Computed values

When the (1 0 0) surface of SmRuGe [P4/nmm] (6.4 Å slab) is calculated with PET-OMat-S (machine-learned potential), the surface energy is 1.31 J/m2. We ran HSE06+D3(BJ) on neutral V_Te (site 4 of 7) in Zr3TiSeTe7 [P3m1] (36-atom supercell, referenced to the pure elements) (remark: doubtful: it includes the strain energy of another functional's geometry) and found that its formation energy is 3.38 eV. When As_C (2-fold site) in K3CuC4N4 [R3c] (1-in-8 replacement) is calculated with r2SCAN+D3(BJ), the net spin moment of the cell is 1 μB and the largest spin moment on one atom is 0.343 μB. We ran hybrid DFT (HSE06) on the (0 0 1) surface of MgY2F8 [C2/m] (8.6 Å slab) and found that its calculated smallest direct gap is 8.507 eV. When Sn substituting for S in 2H-TaS2 [P63/mmc] (1 in 16) is calculated with DFT (LDA) (remark: doubtful: the average over energy may be far from the value at the Fermi level itself, and can even change the other way), the density of states within about 0.4 eV of the Fermi level is 0.499 states/eV per atom. When neutral V_Li (site 2 of 5) in Li8TeSe3O16 [P2] (28-atom supercell) is calculated with DFT (PBEsol), the net spin moment of the cell is 1 μB and the largest spin moment on one atom is 0.214 μB. We ran hybrid DFT (HSE06) on the (11-20) surface of LaAlSi2 [P-3m1] (6.2 Å slab) and found that its calculated band gap is 0.00 eV. We ran mBEEF on SmTlSe2 [R-3m] and found that its density of states within about 0.2 eV of the Fermi level is 0.793 states/eV per atom, its mean Fermi velocity is 1.423 10⁵ m/s, its spin polarisation near the Fermi level is 85.04 % and its largest spin moment on one atom is 5.260 μB. When a (110) film of Ni2CuSb (about 10 Å thick) is calculated with DFT (PBEsol), the lattice constant a is 4.173 Å, the lattice constant b is 5.901 Å, the mean distance to the nearest neighbour is 2.484 Å and the height between the outermost atoms is 8.881 Å. When the (0 1 0) surface of Hf3TaNb2C6 [C2/m] (9.6 Å slab) is calculated with BEEF-vdW, the density of states within about 0.2 eV of the Fermi level is 0.361 states/eV per atom. When Sn_Sb in Ra2MgSb2 [Ibam] (1-in-12 replacement) is calculated with DFT (LDA) (remark: doubtful: the moment doesn't fit the electron count, so bands are partly filled on this k-mesh), the calculated widest gap near the Fermi level is 0.435 eV and the calculated gap between filled and empty levels is 0.000 eV. When the (11-20) surface of Zr2Ni3Sn2 [R3m] (4.3 Å film) is calculated with DFT (r2SCAN), the surface energy is 1.65 J/m2. When the (0 0 1) surface of PdBiAs [P213] (6.3 Å slab) is calculated with SCAN+rVV10, the calculated band gap is 0.00 eV. When the (1 1 0) surface of yttrium hexaboride [Pm-3m] (14.4 Å slab) is calculated with HISS, the calculated band gap is 0.00 eV. When the (0 0 1) surface of Ti4Mo3 [C2/m] (10.4 Å slab) is calculated with r2SCAN+SOC, the work function is 3.81 eV. When a neutral Pt vacancy (site 2 of 3) in Pt5PdGe2Si [Cm] (27-atom cell) is calculated with DFT (PBEsol), the density of states within about 0.4 eV of the Fermi level is 0.244 states/eV per atom. We ran hybrid DFT (HSE06) on a thin (100)-oriented layer of Ta6Ru5Rh (thickness ≈ 12 Å, indexed as {110} in the underlying tetragonal cell) and found that its work function is 4.55 eV. We ran HSE03 on the (001) surface of Sc2TiO5 [Cmcm] (5.0 Å film) (remark: doubtful: it includes the strain energy of another functional's geometry) and found that its surface energy is 1.46 J/m2. We ran LAK on Cd_Li in antifluorite dilithium sulfide (1-in-32 replacement) and found that its net spin moment of the cell is 1 μB and its largest spin moment on one atom is 0.252 μB. We ran DFT (r2SCAN) on LiBaBi [P63/mmc] and found that its hole mass (harmonic mean over directions) is 0.202 m_e. When Hf2CoAl8 [P4/mmm] is calculated with DFT (PBEsol), the density of states within about 0.4 eV of the Fermi level is 0.374 states/eV per atom. We ran DFT (r2SCAN) on the (0 1 0) surface of Sn3GeSi2 [Cm] (film thickness: 6.4 Å, termination: H) and found that its ionization energy is 4.79 eV. When Sb substituting for Sn (site 2 of 4) in TaSn4S6Se4 [P3m1] (1 in 12) is calculated with HSE06+D3(BJ), the density of states within about 0.4 eV of the Fermi level is 0.158 states/eV per atom. We ran TM on Cd_Al (6-fold site) in Ba3Mg2Al7 [R-3m] (1-in-28 replacement) and found that its density of states within about 0.4 eV of the Fermi level is 0.465 states/eV per atom.